Computed values

## α-CuInSe2
r²SCAN results
mean coefficient of linear thermal expansion at 1000 K: 9.5 ×10⁻⁶ K⁻¹
mean coefficient of linear thermal expansion at 1300 K: 9.5 ×10⁻⁶ K⁻¹